Cs2NiF6 (Fm-3m): calculated and measured properties

Lattice constant a. Calculations give 9.081 Å with PBE, 8.827 Å with PBEsol and 8.875 Å with r2SCAN. Measurements give 8.92 Å (cubic).